{"compound": "C32H28F6N8O4Zn", "space_group": "P-1", "system": "S on F's site, site 2i at 0.5 1.0 0.66", "method": "r²SCAN+rVV10 with HSE06 band edges", "no. of unpaired electrons for defect charge +1": 0.00, "no. of unpaired electrons for defect charge 0": 1, "no. of unpaired electrons for defect charge -1": 0.00}